Relaxed structures from a DFT study of a Ge vacancy near the interface of SiO2 on Si0.75Ge0.25(110) strained to Si

They can include metastable forms and reference structures, such as a clean host or a free molecule. Learned potentials proposed many of the starting structures, and made any amorphous part.

A periodic cell (Ge23H6O73Si128, charge -1, net moment 1 μB), relaxed in r2SCAN:
230
Lattice="10.8886 0 0 0 11.5491 0 -0.1192 0.8476 31.2664" pbc="T T T"
Si 1.521 4.122 0.537
Si 1.504 0.348 0.609
Si 7.944 2.193 0.646
Si 7.994 6.111 0.606
Si 2.874 6.063 0.694
Si 1.478 7.929 0.665
Si 2.742 9.912 0.714
Si 2.91 2.231 0.77
Si 6.7 4.174 0.832
Si 6.736 8.066 0.839
Si 8.083 9.976 0.807
Si 6.638 0.252 0.875
Si 0.03 4.175 2.448
Si 0.015 0.356 2.494
Si 9.507 2.256 2.454
Si 9.506 6.08 2.458
Ge 0.028 8.005 2.581
Si 9.55 9.979 2.623
Si 4.036 6.103 2.727
Si 3.999 9.954 2.707
Si 5.353 0.301 2.8
Si 4.053 2.239 2.788
Ge 5.416 4.181 2.808
Ge 5.413 8.047 2.794
Si 1.246 0.342 4.53
Si 8.167 2.265 4.459
Si 1.286 4.236 4.491
Si 8.211 6.117 4.497
Si 6.794 0.358 4.632
Ge 2.618 2.275 4.646
Si 2.672 6.123 4.616
Si 1.3 8.016 4.628
Ge 8.199 9.973 4.617
Si 6.864 4.203 4.662
Si 6.832 8.018 4.682
Ge 2.65 9.971 4.65
Si 10.857 0.335 6.494
Ge 9.47 2.259 6.466
Ge -0.019 4.246 6.501
Si 4.081 6.14 6.517
Si 9.489 6.186 6.484
Si 5.459 0.341 6.573
Ge 4.083 2.299 6.59
Si 5.466 4.244 6.556
Si -0.014 8.065 6.579
Si 5.441 8.066 6.587
Si 4.081 9.984 6.586
Si 9.522 9.977 6.607
Ge 1.359 0.369 8.442
Si 8.094 2.308 8.424
Ge 8.106 6.191 8.449
Si 6.782 0.364 8.508
Si 2.717 2.324 8.534
Si 1.349 4.214 8.482
Si 6.763 4.227 8.494
Ge 2.748 6.152 8.509
Si 1.346 8.091 8.518
Si 2.74 9.977 8.535
Si 8.156 10.011 8.536
Si 6.723 8.149 8.568
Si 9.458 2.305 10.317
Si 10.84 0.414 10.367
Si -0.011 4.197 10.397
Ge 9.537 6.171 10.417
Ge 5.41 0.37 10.482
Si 4.05 2.324 10.457
Ge 5.471 4.231 10.506
Si 4.129 6.222 10.466
Si 0.01 8.132 10.47
Si 9.521 10.025 10.467
Si 5.408 8.171 10.551
Si 3.929 10.041 10.579
Si 8.228 2.221 12.324
Si 1.393 4.307 12.292
Si 6.79 0.369 12.442
Si 1.105 0.659 12.392
Si 2.7 2.361 12.356
Ge 8.133 6.135 12.41
Ge 2.71 6.268 12.364
Si 6.846 4.131 12.479
Si 6.778 8.11 12.491
Si 1.257 8.188 12.478
Ge 8.223 10.026 12.504
Si 2.504 10.176 12.546
Ge 10.2 1.969 13.696
Si 0.083 4.189 14.21
Si 4.048 2.21 14.284
Ge 4.143 6.095 14.33
Si 9.514 6.084 14.338
Si 5.466 4.074 14.392
Si 5.4 8.098 14.414
Si 10.807 8.074 14.441
Si 3.99 10.007 14.413
Si 5.429 11.884 14.367
Si 9.401 9.997 14.632
Ge 10.017 0.65 15.666
Si 1.514 4.101 16.076
Si 6.861 3.727 16.234
Ge 7.995 5.885 16.183
Si 6.791 0.459 16.279
Si 2.795 2.157 16.265
Si 2.762 6.035 16.257
Si 6.621 7.932 16.432
Ge 1.317 7.958 16.392
Si 2.68 9.934 16.398
Si 7.894 9.895 16.389
Si 1.36 11.862 16.501
Si 0.183 4.097 17.929
Si 9.8 2.1 17.969
Si 9.509 5.847 17.987
Si 4.1 2.155 18.235
Si 5.513 4.008 18.165
Si 4.049 5.877 18.206
Si 10.637 7.903 18.245
Si 9.39 9.919 18.198
Si 5.454 11.781 18.195
Si 5.214 7.878 18.372
Si 3.986 9.955 18.387
Si 0.067 11.692 18.457
O 8.567 2.618 18.958
O 8.66 5.362 19.328
H 3.144 2.182 19.384
O 0.989 4.17 19.391
O 6.444 11.654 19.521
O 6.431 3.995 19.566
O 3.094 5.767 19.55
O 8.565 10.029 19.635
Si 8.03 3.934 19.771
O 6.065 7.646 19.793
O 3.13 10.256 19.788
O 0.743 11.388 19.922
Si 1.851 5.146 20.359
Si 0.297 7.789 20.518
Si 7.426 10.802 20.467
Si 1.81 10.468 20.711
O 0.943 6.351 20.936
O 1.234 9.001 21.071
H 9.887 7.902 21.21
O 8.48 3.79 21.317
Si 6.08 8.153 21.314
O 6.641 9.67 21.327
O 8.076 11.851 21.518
O 2.382 4.313 21.633
O 4.605 8.203 22.008
O 2.018 11.228 22.119
O 6.934 7.137 22.268
O 4.878 3.855 22.485
O 3.058 1.96 22.618
Si 3.29 3.557 22.699
Si 8.753 4.446 22.761
O 9.147 6.029 22.825
Si 7.668 0.753 23.011
O 6.514 1.876 23.012
Si 2.061 0.849 23.227
Si 8.101 7.136 23.401
Si 6.039 3.333 23.498
O 9.97 3.651 23.456
O 0.657 1.555 23.633
O 7.342 4.285 23.566
Si 4.46 8.29 23.617
O 8.443 8.726 23.625
O 8.962 1.254 23.813
O 7.055 11.043 23.782
O 3.255 9.258 24.044
Si 10.19 2.22 24.183
O 2.913 3.976 24.233
O 4.102 6.816 24.21
O 5.856 8.814 24.261
Si 7.276 9.587 24.394
H 0.462 9.078 24.603
O 2.642 11.737 24.593
O 0.801 9.923 24.902
O 5.358 3.3 24.982
O 7.862 6.688 24.964
Si 2.391 10.198 25.036
Si 3.895 3.761 25.513
Si 3.591 6.66 25.742
O 10.143 2.47 25.795
O 1.995 6.959 25.837
O 7.646 9.811 25.957
O 10.283 7.111 26.093
Si 8.817 6.405 26.243
O 9.095 4.818 26.345
O 3.955 5.184 26.29
H 6.706 12.158 26.385
O 3.314 2.632 26.498
O 4.37 7.778 26.6
O 2.869 9.969 26.57
Si 0.791 7.015 26.913
Si 6.811 10.811 26.944
Si 9.488 3.378 26.964
O 5.353 10.189 27.161
Si 4.097 9.215 27.296
O 8.146 2.758 27.641
O 8.119 7.004 27.575
O 1.412 1.281 27.775
O 0.875 5.717 27.846
Si 2.686 2.257 27.925
O 0.981 8.262 27.909
O 10.504 3.533 28.221
O 7.503 10.879 28.404
O 9.894 12.026 28.531
O 2.206 3.614 28.679
O 9.681 9.428 28.736
O 3.767 1.478 28.849
Si 0.818 4.436 28.804
O 7.418 4.945 28.918
O 3.874 8.86 28.86
Si 0.568 12.113 28.947
Si 7.474 3.346 28.995
Si 7.449 6.545 28.969
O 5.944 2.854 29.078
O 5.942 7.137 29.085
Si 0.356 9.171 29.07
O 1.125 10.599 29.119
Si 8.943 10.828 29.085
Si 4.815 2.08 29.922
Si 4.797 7.984 29.865
O 8.322 2.915 30.319
O 0.59 4.87 30.347
O 8.343 6.999 30.259
O 0.692 1.335 30.369
O 0.483 8.527 30.545
O 3.82 6.985 30.685
O 8.85 10.962 30.687
O 5.532 0.934 30.804
H 3.571 10.773 30.843
O 4.005 3.079 30.904
O 5.544 9.021 30.851
H 5.61 5.054 30.978

A periodic cell (Ge23H6O73Si128, charge -1, net moment 1 μB), relaxed in r2SCAN:
230
Lattice="10.8886 0 0 0 11.5491 0 -0.1192 0.8476 31.2664" pbc="T T T"
Si 1.497 0.333 0.637
Si 1.515 4.102 0.56
Si 7.975 6.098 0.618
Si 7.935 2.179 0.677
Si 2.868 6.049 0.695
Si 1.47 7.911 0.675
Si 2.731 9.895 0.738
Si 2.905 2.211 0.8
Si 6.714 8.051 0.843
Si 8.077 9.953 0.812
Si 6.635 0.231 0.89
Si 6.687 4.156 0.852
Si 0.002 0.322 2.527
Si 9.491 2.222 2.508
Si 0.018 4.14 2.475
Si 9.49 6.044 2.473
Ge 0.016 7.968 2.591
Si 9.536 9.942 2.635
Si 4.026 6.064 2.736
Si 3.989 9.925 2.73
Si 5.351 0.268 2.82
Si 4.047 2.202 2.816
Ge 5.41 4.144 2.834
Ge 5.397 8.012 2.804
Si 8.162 2.217 4.537
Si 1.272 4.182 4.521
Si 8.198 6.068 4.516
Si 1.226 0.296 4.574
Si 2.663 6.067 4.634
Si 1.292 7.966 4.64
Ge 8.182 9.925 4.627
Si 6.782 0.313 4.662
Ge 2.607 2.224 4.673
Si 6.852 4.153 4.694
Si 6.814 7.969 4.695
Ge 2.638 9.928 4.673
Ge 10.856 4.177 6.537
Si 4.068 6.066 6.545
Si 9.483 6.117 6.5
Si 5.453 0.289 6.608
Si 10.839 0.275 6.552
Ge 4.064 2.236 6.625
Ge 9.448 2.198 6.583
Si 5.464 4.169 6.592
Si 5.419 8 6.6
Si 10.856 8.008 6.585
Si 4.069 9.932 6.608
Si 9.499 9.917 6.616
Ge 1.321 0.307 8.524
Si 1.314 4.131 8.53
Si 6.756 4.129 8.541
Ge 2.704 6.075 8.522
Ge 8.103 6.093 8.46
Si 1.331 8.03 8.517
Si 8.125 9.929 8.537
Si 6.775 0.303 8.552
Si 8.116 2.223 8.612
Si 2.691 2.252 8.569
Si 6.72 8.038 8.565
Si 2.727 9.917 8.553
Ge 9.527 6.093 10.432
Ge 5.408 0.317 10.522
Si 10.823 0.321 10.496
Si 3.991 2.237 10.51
Si -0.041 4.109 10.463
Ge 5.41 4.152 10.512
Si 4.051 6.109 10.491
Si 5.396 8.027 10.528
Si -0.005 8.054 10.46
Si 4.011 9.921 10.535
Si 9.497 9.941 10.452
Si 9.445 2.226 10.612
Si 2.636 2.221 12.426
Si 1.257 4.117 12.418
Ge 2.63 6.086 12.411
Ge 8.129 6.079 12.421
Si 1.278 8.06 12.437
Ge 8.157 9.956 12.43
Si 1.258 11.874 12.442
Si 6.785 0.353 12.492
Si 6.781 4.112 12.468
Si 6.759 8.034 12.453
Si 2.647 9.958 12.471
Si 8.168 2.244 12.686
Si 4.044 2.201 14.302
Ge 4.121 6.112 14.343
Si 9.531 6.109 14.343
Si 5.412 4.1 14.361
Si -0.026 4.173 14.401
Si 10.832 8.043 14.38
Si 5.439 8.073 14.396
Si 4.029 9.944 14.395
Si 9.471 9.947 14.43
Si 5.396 11.853 14.378
Ge 10.809 11.927 14.466
Ge 9.373 2.368 15.04
Si 1.547 4.174 16.137
Si 6.848 3.855 16.169
Ge 8.011 5.983 16.171
Si 6.744 0.473 16.276
Si 2.793 2.194 16.271
Si 2.781 6.099 16.278
Si 8.007 10.029 16.266
Si 1.406 11.85 16.333
Ge 1.318 8.005 16.356
Si 6.695 8.048 16.392
Si 2.739 9.93 16.375
Si 9.786 2.381 17.758
Si 0.25 4.266 18.005
Si 9.516 5.957 17.978
Si 5.524 4.054 18.135
Si 9.395 10.016 18.125
Si 4.111 2.195 18.229
Si 4.106 5.957 18.186
Si 10.627 8.005 18.182
Si -0.026 11.844 18.186
Si 5.444 11.808 18.211
Si 5.286 7.954 18.349
Si 3.989 9.983 18.385
O 8.544 2.793 18.797
O 8.654 5.494 19.322
H 3.181 2.255 19.398
O 6.432 4.086 19.538
O 1.017 4.377 19.479
O 6.421 11.711 19.547
O 3.211 5.855 19.573
O 8.559 10.122 19.554
O 0.789 11.675 19.623
Si 8.036 4.047 19.719
O 3.04 10.274 19.724
O 6.123 7.683 19.77
Si 1.929 5.348 20.402
Si 7.438 10.85 20.448
Si 0.242 7.936 20.451
Si 1.691 10.682 20.537
O 1.093 6.628 20.925
O 0.948 9.31 20.949
H 9.819 7.88 21.124
O 8.503 3.846 21.258
Si 6.118 8.179 21.295
O 6.689 9.693 21.308
O 8.096 11.885 21.508
O 2.405 4.531 21.707
O 1.92 11.431 21.946
O 4.635 8.221 21.974
O 6.955 7.161 22.26
O 4.882 3.921 22.492
O 3.007 2.091 22.568
Si 3.288 3.672 22.716
Si 8.759 4.482 22.719
O 9.167 6.061 22.808
Si 7.665 0.786 22.996
O 6.51 1.911 22.981
Si 2.034 0.944 23.147
O 9.959 3.681 23.434
Si 8.122 7.164 23.395
Si 6.045 3.369 23.482
O 7.35 4.319 23.523
O 0.646 1.61 23.65
Si 4.465 8.309 23.581
O 8.448 8.758 23.618
O 8.949 1.288 23.812
O 7.048 11.074 23.763
O 3.245 9.274 23.974
Si 10.171 2.261 24.182
O 4.104 6.841 24.19
O 5.852 8.845 24.24
O 2.933 4.03 24.269
Si 7.272 9.618 24.375
O 2.671 11.764 24.455
H 0.441 9.133 24.682
O 0.812 10.004 24.839
O 5.382 3.322 24.975
O 7.887 6.712 24.958
Si 2.407 10.246 24.96
Si 3.93 3.793 25.531
Si 3.611 6.683 25.729
O 10.123 2.504 25.793
O 2.008 6.947 25.845
O 7.643 9.836 25.939
O 10.294 7.126 26.114
O 4.013 5.223 26.297
Si 8.821 6.428 26.252
O 9.086 4.84 26.362
H 6.739 12.191 26.393
O 3.343 2.664 26.516
O 2.896 10.023 26.496
O 4.378 7.825 26.565
Si 0.809 7.025 26.925
Si 6.825 10.837 26.939
Si 9.482 3.4 26.977
O 5.358 10.235 27.155
Si 4.099 9.259 27.263
O 8.108 7.018 27.581
O 8.152 2.771 27.668
O 1.419 1.308 27.788
Si 2.699 2.28 27.936
O 0.878 5.75 27.889
O 1.015 8.296 27.889
O 10.514 3.551 28.221
O 7.522 10.878 28.398
O 9.905 12.034 28.551
O 2.216 3.638 28.687
O 9.707 9.435 28.73
Si 0.823 4.449 28.822
O 3.874 8.886 28.827
O 3.773 1.489 28.858
O 7.412 4.952 28.932
Si 7.479 3.354 29.025
Si 7.433 6.554 28.972
Si 0.581 12.128 28.96
O 5.951 2.854 29.114
O 5.921 7.139 29.076
Si 0.384 9.185 29.064
O 1.147 10.615 29.121
Si 8.957 10.827 29.09
Si 4.775 7.996 29.846
Si 4.815 2.075 29.945
O 8.319 7.006 30.269
O 0.7 1.336 30.39
O 8.329 2.926 30.35
O 0.584 4.852 30.371
O 0.506 8.524 30.532
O 3.786 7.003 30.663
O 8.846 10.938 30.693
O 5.525 0.918 30.82
O 5.529 9.015 30.848
O 3.997 3.062 30.931
H 3.56 10.758 30.865
H 5.591 5.034 31.003

A periodic cell (Ge23H6O73Si128, charge -1, net moment 1 μB), relaxed in r2SCAN:
230
Lattice="10.8886 0 0 0 11.5491 0 -0.1192 0.8476 31.2664" pbc="T T T"
Si 1.506 4.116 0.548
Si 1.492 0.345 0.628
Si 7.97 6.101 0.623
Si 7.932 2.183 0.657
Si 2.861 6.059 0.688
Si 1.464 7.922 0.658
Si 2.726 9.905 0.721
Si 2.898 2.226 0.784
Si 6.682 4.16 0.84
Si 6.712 8.057 0.844
Si 8.073 9.96 0.811
Si 6.63 0.238 0.878
Si 0.001 0.334 2.518
Si 9.49 2.233 2.481
Si 0.016 4.152 2.463
Si 9.489 6.056 2.468
Ge 0.013 7.982 2.576
Si 9.535 9.955 2.63
Si 4.021 6.077 2.724
Si 3.983 9.936 2.713
Si 5.342 0.28 2.804
Si 4.037 2.213 2.802
Ge 5.4 4.154 2.815
Ge 5.392 8.024 2.799
Si 8.155 2.23 4.498
Si 1.272 4.197 4.506
Si 8.193 6.082 4.503
Si 1.226 0.308 4.564
Si 6.776 0.327 4.642
Si 2.659 6.084 4.619
Si 1.289 7.981 4.624
Ge 8.177 9.941 4.616
Ge 2.604 2.237 4.662
Si 6.848 4.166 4.667
Si 6.813 7.984 4.684
Ge 2.636 9.94 4.657
Si 10.836 0.29 6.537
Ge 9.448 2.214 6.528
Ge 10.852 4.195 6.516
Si 4.068 6.086 6.524
Si 9.477 6.135 6.485
Si 5.453 0.301 6.59
Ge 4.065 2.249 6.609
Si 5.459 4.187 6.562
Si 5.421 8.018 6.589
Si 10.849 8.025 6.565
Si 4.069 9.946 6.59
Si 9.495 9.934 6.603
Ge 8.1 6.115 8.447
Ge 1.324 0.32 8.507
Si 6.776 0.316 8.531
Si 8.111 2.241 8.533
Si 2.688 2.268 8.549
Si 1.32 4.154 8.5
Si 6.754 4.15 8.502
Ge 2.698 6.103 8.493
Si 1.324 8.051 8.493
Si 2.724 9.932 8.532
Si 8.134 9.946 8.53
Si 6.719 8.064 8.556
Si -0.024 4.135 10.432
Ge 9.532 6.113 10.414
Si 9.506 9.952 10.45
Ge 5.403 0.328 10.497
Si 10.832 0.333 10.482
Si 9.466 2.244 10.483
Si 3.988 2.251 10.487
Ge 5.384 4.186 10.452
Si 4.049 6.147 10.453
Si 0.01 8.066 10.451
Si 5.391 8.061 10.517
Si 3.99 9.952 10.523
Si 2.651 2.234 12.419
Si 1.294 4.144 12.381
Si 6.769 4.144 12.376
Ge 2.679 6.099 12.403
Ge 8.132 6.105 12.402
Si 1.308 8.075 12.428
Si 6.751 8.052 12.444
Ge 8.156 9.97 12.423
Si 1.225 0.371 12.468
Si 6.771 0.359 12.466
Si 8.139 2.27 12.458
Si 2.638 9.994 12.478
Si 4.074 2.178 14.29
Si 5.492 4.047 14.325
Si -0.021 4.226 14.322
Si 9.562 6.17 14.311
Ge 4.172 6.072 14.352
Si -0.028 8.092 14.362
Si 5.448 8.067 14.405
Si 4.037 9.951 14.393
Si 9.455 9.971 14.437
Si 5.438 11.837 14.405
Ge 10.709 0.45 14.496
Ge 9.197 2.526 14.668
Si 7.108 3.728 16.019
Si 1.505 4.142 16.112
Si 2.801 2.196 16.247
Ge 8.084 5.965 16.158
Si 6.804 0.496 16.304
Si 2.779 6.058 16.261
Ge 1.341 8 16.342
Si 8.012 10.018 16.289
Si 1.371 11.883 16.33
Si 6.737 8.02 16.384
Si 2.726 9.949 16.368
Si 5.693 3.936 17.985
Si 0.283 4.261 18.04
Si 9.555 5.949 18.004
Si 9.855 2.355 18.073
Si 4.238 5.856 18.074
Si 9.419 10.004 18.147
Si 4.178 2.158 18.164
Si 10.676 8.003 18.198
Si 5.454 11.73 18.185
Si 0.022 11.818 18.248
Si 5.315 7.909 18.324
Si 3.989 9.932 18.39
O 8.658 2.744 19.139
H 3.31 2.347 19.367
O 8.688 5.497 19.352
O 6.472 4.068 19.455
O 1.125 4.427 19.463
O 3.492 5.588 19.527
O 6.429 11.675 19.531
O 8.581 10.097 19.577
O 0.884 11.621 19.647
Si 8.041 4.088 19.823
O 6.129 7.666 19.767
O 3.076 10.158 19.774
Si 2.141 5.313 20.354
Si 0.4 7.891 20.443
Si 7.445 10.836 20.448
Si 1.752 10.635 20.588
O 1.458 6.706 20.799
O 0.944 9.307 21.036
H 10.025 7.632 21.159
Si 6.144 8.162 21.294
O 6.697 9.681 21.313
O 8.359 3.99 21.394
O 8.095 11.883 21.504
O 2.502 4.511 21.704
O 4.667 8.182 21.983
O 1.98 11.421 21.981
O 7.016 7.168 22.259
O 3.101 2.085 22.59
O 4.969 3.942 22.56
Si 3.373 3.672 22.738
Si 8.761 4.529 22.85
O 9.21 6.092 22.94
Si 7.713 0.79 23.003
O 6.598 1.95 23.031
Si 2.108 0.955 23.168
O 9.994 3.67 23.426
Si 8.138 7.21 23.44
Si 6.103 3.379 23.579
Si 4.494 8.302 23.587
O 8.472 8.804 23.632
O 0.721 1.634 23.664
O 7.4 4.332 23.727
O 9.042 1.238 23.784
O 7.062 11.1 23.777
O 3.284 9.286 23.961
H 0.463 9.579 24.091
Si 10.222 2.256 24.18
O 4.132 6.841 24.209
O 5.878 8.852 24.238
O 2.969 4.033 24.277
Si 7.284 9.645 24.393
O 2.716 11.756 24.475
O 0.859 9.868 24.917
O 5.388 3.282 25.042
O 7.854 6.787 25.001
Si 2.436 10.233 24.964
Si 3.936 3.792 25.562
Si 3.623 6.684 25.744
O 10.127 2.514 25.787
O 2.023 6.937 25.846
O 7.641 9.864 25.958
O 10.29 7.122 26.115
O 9.06 4.852 26.335
O 4.032 5.225 26.317
Si 8.815 6.449 26.264
H 6.728 12.212 26.421
O 3.31 2.674 26.531
O 2.892 10.022 26.507
O 4.385 7.832 26.577
Si 0.81 7.049 26.905
Si 9.473 3.421 26.959
Si 6.813 10.855 26.958
O 5.346 10.249 27.16
Si 4.097 9.264 27.274
O 8.145 2.781 27.648
O 8.12 7.028 27.605
O 1.392 1.323 27.793
O 0.884 5.781 27.89
O 1.016 8.319 27.874
Si 2.671 2.292 27.952
O 10.498 3.587 28.206
O 7.502 10.883 28.421
O 9.884 12.042 28.551
O 2.194 3.65 28.703
O 9.697 9.44 28.724
Si 0.807 4.48 28.815
O 3.871 8.894 28.837
O 3.747 1.497 28.867
O 7.399 4.955 28.928
Si 7.468 3.357 29.005
Si 7.431 6.556 28.982
Si 0.558 12.138 28.963
O 5.94 2.851 29.091
O 5.922 7.147 29.083
Si 0.376 9.194 29.051
O 1.131 10.629 29.122
Si 8.947 10.828 29.094
Si 4.807 2.083 29.937
Si 4.774 8.001 29.851
O 8.317 2.924 30.33
O 8.32 7.002 30.279
O 0.675 1.347 30.392
O 0.562 4.875 30.367
O 0.501 8.528 30.518
O 3.786 7.004 30.662
O 8.852 10.935 30.699
O 5.52 0.926 30.809
O 4.001 3.078 30.926
O 5.524 9.022 30.853
H 3.556 10.77 30.85
H 5.594 5.047 30.984

A periodic cell (Ge23H6O73Si128), relaxed in r2SCAN:
230
Lattice="10.8886 0 0 0 11.5491 0 -0.1192 0.8476 31.2664" pbc="T T T"
Si 1.504 0.331 0.634
Si 1.524 4.099 0.561
Si 7.981 6.097 0.616
Si 7.941 2.177 0.677
Si 2.875 6.046 0.693
Si 1.478 7.909 0.671
Si 2.739 9.893 0.733
Si 2.912 2.208 0.8
Si 6.719 8.05 0.839
Si 8.083 9.951 0.809
Si 6.642 0.229 0.888
Si 6.695 4.155 0.852
Si 0.01 0.318 2.525
Si 9.499 2.218 2.51
Si 0.025 4.136 2.475
Si 9.499 6.041 2.471
Ge 0.024 7.964 2.589
Si 9.545 9.938 2.632
Si 4.035 6.06 2.734
Si 3.997 9.921 2.725
Si 5.36 0.263 2.82
Si 4.058 2.197 2.814
Ge 5.419 4.14 2.834
Ge 5.405 8.008 2.801
Si 8.17 2.211 4.539
Si 1.284 4.176 4.517
Si 8.207 6.063 4.513
Si 1.238 0.29 4.569
Si 2.673 6.061 4.631
Si 1.303 7.96 4.636
Ge 8.191 9.918 4.622
Si 6.793 0.306 4.66
Ge 2.617 2.218 4.669
Si 6.863 4.148 4.693
Si 6.825 7.963 4.69
Ge 2.648 9.922 4.668
Si 10.851 0.267 6.546
Ge -0.021 4.169 6.531
Si 4.08 6.058 6.541
Si 9.497 6.11 6.493
Si 5.464 0.281 6.605
Ge 4.075 2.228 6.619
Ge 9.462 2.19 6.584
Si 5.475 4.16 6.591
Si -0.019 8 6.582
Si 5.429 7.992 6.594
Si 4.08 9.925 6.602
Si 9.512 9.908 6.609
Ge 8.114 6.085 8.449
Ge 1.335 0.297 8.512
Si 6.789 0.293 8.548
Si 1.327 4.122 8.521
Si 6.771 4.12 8.54
Ge 2.717 6.064 8.518
Si 1.345 8.019 8.514
Si 2.74 9.907 8.547
Si 8.138 9.919 8.529
Si 2.703 2.242 8.562
Si 8.128 2.213 8.614
Si 6.735 8.029 8.554
Ge 9.534 6.083 10.421
Si 9.507 9.929 10.444
Ge 5.422 0.308 10.516
Si 10.835 0.305 10.481
Si 4.006 2.228 10.502
Si -0.03 4.105 10.452
Ge 5.426 4.139 10.513
Si 4.071 6.1 10.484
Si 0.006 8.042 10.456
Si 5.416 8.015 10.517
Si 4.03 9.905 10.527
Si 9.465 2.216 10.614
Si 2.639 2.213 12.407
Si 1.281 4.119 12.393
Ge 2.649 6.084 12.398
Ge 8.138 6.071 12.41
Si 1.279 8.048 12.441
Si 6.768 8.025 12.447
Ge 8.166 9.944 12.42
Si 1.291 11.85 12.407
Si 6.792 0.34 12.492
Si 6.793 4.105 12.478
Si 2.667 9.935 12.461
Si 8.176 2.231 12.691
Si 4.016 2.194 14.297
Si 5.385 4.085 14.344
Ge 4.116 6.122 14.349
Si 9.526 6.077 14.335
Si 0.016 4.171 14.377
Si 10.827 8.017 14.388
Si 5.451 8.069 14.391
Si 4.028 9.931 14.399
Si 9.471 9.931 14.42
Ge -0.012 11.857 14.429
Si 5.379 11.856 14.359
Ge 9.5 2.302 14.933
Si 1.548 4.175 16.146
Ge 8.021 5.943 16.177
Si 6.678 0.525 16.281
Si 2.792 2.193 16.285
Si 6.68 3.886 16.252
Si 2.78 6.101 16.286
Si 8.017 10.08 16.262
Si 1.418 11.841 16.328
Ge 1.305 8 16.366
Si 6.683 8.061 16.395
Si 2.741 9.916 16.378
Si 9.757 2.4 17.736
Si 0.239 4.279 18.008
Si 9.499 5.959 17.994
Si 9.384 10.021 18.128
Si 5.441 4.067 18.247
Si 4.06 5.995 18.225
Si 10.607 8.005 18.185
Si -0.038 11.843 18.165
Si 5.422 11.833 18.244
Si 4.05 2.191 18.288
Si 5.289 7.966 18.369
Si 3.977 9.989 18.389
O 8.518 2.809 18.777
O 8.619 5.501 19.32
H 3.088 2.204 19.429
O 1.003 4.378 19.48
O 8.549 10.135 19.549
O 6.414 4.08 19.594
O 3.135 5.936 19.585
O 0.777 11.7 19.6
O 6.421 11.725 19.551
Si 8.024 4.048 19.737
O 3.022 10.295 19.712
O 6.129 7.69 19.777
Si 1.881 5.368 20.425
Si 0.195 7.952 20.465
Si 1.67 10.703 20.529
Si 7.436 10.86 20.46
O 1.01 6.624 20.946
O 0.925 9.325 20.917
H 9.766 7.932 21.124
O 8.531 3.843 21.255
Si 6.117 8.184 21.309
O 6.681 9.701 21.303
O 8.1 11.894 21.51
O 2.392 4.55 21.71
O 1.897 11.447 21.932
O 4.631 8.226 21.973
O 6.957 7.166 22.261
O 2.985 2.104 22.547
O 4.867 3.925 22.48
Si 3.275 3.681 22.718
Si 8.761 4.489 22.724
O 9.166 6.069 22.799
Si 7.66 0.795 23.001
O 6.507 1.922 22.961
Si 2.021 0.954 23.143
O 9.953 3.688 23.447
Si 8.125 7.17 23.4
Si 6.035 3.376 23.47
O 7.337 4.332 23.499
O 0.634 1.615 23.645
Si 4.458 8.316 23.585
O 8.443 8.766 23.616
O 8.938 1.299 23.821
O 7.037 11.079 23.753
O 3.241 9.284 23.97
Si 10.166 2.266 24.193
O 4.099 6.845 24.186
O 5.851 8.848 24.234
O 2.926 4.029 24.27
Si 7.268 9.626 24.377
O 2.67 11.77 24.439
H 0.407 9.162 24.835
O 0.808 10.033 24.826
O 5.378 3.324 24.962
O 7.896 6.713 24.959
Si 2.404 10.256 24.96
Si 3.929 3.794 25.531
Si 3.613 6.686 25.73
O 10.128 2.503 25.801
O 2.01 6.946 25.849
O 7.641 9.85 25.937
O 10.301 7.129 26.117
O 4.019 5.225 26.292
Si 8.829 6.428 26.256
O 9.092 4.84 26.363
H 6.734 12.201 26.398
O 3.347 2.665 26.516
O 2.898 10.027 26.493
O 4.382 7.831 26.559
Si 0.814 7.024 26.932
Si 6.823 10.846 26.943
Si 9.487 3.402 26.984
O 5.358 10.24 27.158
Si 4.101 9.262 27.262
O 8.113 7.019 27.582
O 8.156 2.772 27.672
O 1.425 1.308 27.789
Si 2.704 2.281 27.938
O 0.881 5.753 27.899
O 1.02 8.301 27.887
O 10.518 3.552 28.227
O 7.526 10.883 28.399
O 9.91 12.037 28.551
O 2.222 3.639 28.69
O 9.711 9.436 28.73
Si 0.828 4.448 28.827
O 3.876 8.884 28.826
O 3.78 1.49 28.859
O 7.421 4.954 28.939
Si 7.485 3.355 29.029
Si 7.438 6.555 28.973
Si 0.586 12.129 28.96
O 5.958 2.856 29.12
O 5.927 7.138 29.076
Si 0.388 9.187 29.065
O 1.151 10.616 29.126
Si 8.962 10.829 29.088
Si 4.779 7.995 29.843
Si 4.822 2.074 29.946
O 8.326 7.008 30.27
O 0.705 1.338 30.391
O 8.337 2.925 30.354
O 0.589 4.848 30.377
O 0.511 8.522 30.532
O 3.793 7 30.663
O 8.853 10.938 30.693
O 5.53 0.917 30.823
O 5.531 9.013 30.849
O 4.004 3.061 30.934
H 3.57 10.757 30.864
H 5.593 5.032 31.008
